formula, space group, case, functional, result
GaNCl, C2/m, -, LDA, calculated smallest direct gap 2.034 eV
Nb1 Pt1 Sn1 Te6, "R3, #146", +2% biaxial strain in the (0001) plane, r2SCAN+rVV10, calculated band gap 0.00 eV
Br1 Hg1 I1, "Cmc21, #36", at 2 GPa, rev-vdW-DF2, median energy of the optical transitions 4.614 eV
At3 P1, "R-3, #148", +0.75% biaxial strain in the (0001) plane, rev-vdW-DF2, hole mass (harmonic mean over directions) 0.703 m_e